Computed values

At the rev-vdW-DF2 level, the band of the bend of OH bonded to Ge (the higher in wavenumber of 2 such; one mode per cell) at the reacting site after the step Ge-O-H* + HfCl4 → Ge-O-HfCl3* + HCl (earlier: GeCl4 binds at O-H and loses Cl as HCl, then H2O replaces the grafted group's Cl with OH, releasing HCl (three times)) on OH-terminated α-cristobalite SiO₂(101) with 4.9 single Si-OH groups per nm² (1.6 nm² cell) (remark: not checked against measurements; the product may have lower forms) shows an infrared intensity (per cell, field normal to the surface) of 9.7 km/mol.
According to PBEsol, the band of the antisymmetric C-H stretch of CH2 bonded to C and N (mixed with the C-H stretch of CH3 bonded to N; one mode per cell) at the reacting site before the step N-Hf(NH2)(NEtMe)2* + NH3 → N-Hf(NH2)2(NEtMe)* + HNEtMe (earlier: Hf(NEtMe)4 binds at N-H and loses NEtMe as HNEtMe, then NH3 replaces the grafted group's NEtMe with NH2, releasing HNEtMe) on β-Si₃N₄(0001) with 6.0 NH₂/nm² and 6.0 NH/nm² (1.5 nm² cell) (remark: not checked against measurements; rough, from few k-points) has an infrared intensity (per cell, summed over both in-plane directions) of 24 km/mol.
According to PBEsol, the band of the antisymmetric Mo-Cl stretch of Cl bonded to Mo and W (one mode per cell) at the reacting site before the step MoCl4* → MoCl3* + Cl* (earlier: MoCl5 dissociates at its bond to Cl) on bare W(110) (1.1 nm² cell) (remark: not checked against measurements) has an infrared intensity (per cell, field normal to the surface) of 0.0 km/mol.
According to r2SCAN+rVV10, the band of the twist of SiH2 bonded to Cl and Si (one mode per cell) at the reacting site after the step SiH2Cl2(g) → SiH2Cl* + Cl* (at two bonded surface atoms (bare Si and bare Si)) on Si(110) slab with H atoms on the remaining surface sites (1.3 nm² cell) (remark: not checked against measurements; the product may have lower forms) has an infrared intensity (per cell, field normal to the surface) of 1.6 km/mol.
According to PBEsol, the band of the bend of OH bonded to Ga and Hf (the higher in wavenumber of 2 such; one mode per cell) at the reacting site after the step O-H* + HfCl4 → O-HfCl3* + HCl on amorphous InGaZnO₄ surface model (OH coverage = 6.9 nm⁻²) (1.2 nm² cell) (remark: not checked against measurements; one small patch, and a learned potential made the glass; the product may have lower forms) has an infrared intensity (per cell, field normal to the surface) of 94 km/mol.
According to PBEsol, the band of the Hf-Cl stretch of Cl bonded to Hf (one mode per cell) at the reacting site before the step O-H* + (O)2HfCl2* → (O)3HfCl* + HCl (earlier: HfCl4 binds at O-H and loses Cl as HCl, then the grafted group loses Cl as HCl to another O-H) on surface-hydroxylated α-Al₂O₃(0001) with bridge-bonded OH at an areal density of 15.3 nm⁻² (1.4 nm² cell) (remark: not checked against measurements; less sure, as it couples to atoms that were held) has an infrared intensity (per cell, field normal to the surface) of 7.2 km/mol.
According to PBEsol, the band of the Al-Cl stretch of Cl bonded to Al (one mode per cell) at the reacting site after the step AlCl3 → AlCl2* + Cl* on clean Ir(111) surface (1.0 nm² cell) (remark: not checked against measurements; the product may have lower forms) has an infrared intensity (per cell, field normal to the surface) of 55 km/mol.
At the rev-vdW-DF2 level, the band of the antisymmetric deformation of CH3 bonded to Si (mixed with the umbrella of CH3 bonded to N; 6 modes per cell) at the reacting site after the step SiMe3(NMe2) → SiMe3* + NMe2* on bare Cu(110) (1.1 nm² cell) (remark: not checked against measurements; the product may have lower forms) shows an infrared intensity (per cell, field normal to the surface) of 1.4 km/mol.
According to PBEsol, the band of the bend of OH bonded to two Zr (the 3rd highest in wavenumber of 4 such; 3 modes per cell) at the reacting site before the step O-H* + SiMe3(NMe2) → O-SiMe3* + HNMe2 on hydroxylated monoclinic ZrO₂(001) (bridging OH density 7.5 nm⁻²) (1.1 nm² cell) (remark: not checked against measurements; less sure, as it couples to atoms that were held) has an infrared intensity (per cell, field normal to the surface) of 48 km/mol.
According to PBEsol, the band of the rock of CH3 bonded to C (mixed with the twist of CH2 bonded to C and Zn; twist of CH2 bonded to C and Rh; the highest in wavenumber of 4 such; 2 modes per cell) at the reacting site after the step ZnEt2 → ZnEt* + Et* on clean Rh(111) surface (1.0 nm² cell) (remark: not checked against measurements; the product may have lower forms) has an infrared intensity (per cell, field normal to the surface) of 0.7 km/mol.
According to r2SCAN+rVV10, the band of the C-H stretch of CH2 bonded to two Mo and N (the lower in wavenumber of 2 such; one mode per cell) at the reacting site after the step NMe2* → MeN=CH2* + H* (earlier: NMe2 is adsorbed alone) on clean Mo(110) surface (1.1 nm² cell) (remark: not checked against measurements; the product may have lower forms) has an infrared intensity (per cell, field normal to the surface) of 0.1 km/mol.
At the PBEsol level, the band of the bend of OH bonded to Hf (one mode per cell) at the reacting site before the step O-H* + MoF6 → O-MoF5* + HF on OH-covered monoclinic HfO₂(-111) (2.3 terminal OH nm⁻², 2.3 bridging OH nm⁻²) (1.3 nm² cell) (remark: not checked against measurements; other bonds also changed, which the equation doesn't show; rough, from few k-points) shows an infrared intensity (per cell, summed over both in-plane directions) of 150 km/mol.
At the r2SCAN+rVV10 level, the band of the antisymmetric deformation of CH3 bonded to O (2 modes per cell) at the reacting site after the step MeOH → OMe* + H* (MeOH dissociates at a bond to H) on Ru(0001), with a quarter layer of O in hcp hollows (2×2) (1.0 nm² cell) (remark: not checked against measurements; the product may have lower forms) shows an infrared intensity (per cell, field normal to the surface) of 0.0 km/mol.
At the r2SCAN+rVV10 level, the band of the symmetric N-C stretch of CH3 bonded to N (the lower in wavenumber of 2 such; one mode per cell) at the reacting site after the step Hf(NMe2)4 → Hf(NMe2)3* + NMe2* on bare (10-10) surface of AlN (0.9 nm² cell) (remark: not checked against measurements; the product may have lower forms) shows an infrared intensity (per cell, field normal to the surface) of 2.6 km/mol.
According to r2SCAN+rVV10, the band of the rock of CH3 bonded to N (mixed with the antisymmetric N-C stretch of CH3 bonded to N; the 3rd highest in wavenumber of 3 such; 6 modes per cell) at the reacting site after the step O-H* + Hf(NMe2)4 → O-Hf(NMe2)3* + HNMe2 on Ge(100)-(2×1), with one OH and one H on each dimer, and every OH on the same side of the row (1.3 nm² cell) (remark: not checked against measurements; the product may have lower forms) has an infrared intensity (per cell, field normal to the surface) of 8.8 km/mol.
According to PBEsol, the band of the O-H stretch of weakly hydrogen-bonded OH bonded to two La (one mode per cell) at the reacting site before the step O-H* + HfCl4 → O-HfCl3* + HCl on hydroxylated hexagonal La₂O₃(0001) surface with 10.0 OH/nm² (1.2 nm² cell) (remark: not checked against measurements; one of several forms of this termination; rough, from few k-points) has an infrared intensity (per cell, summed over both in-plane directions) of 8.3 km/mol.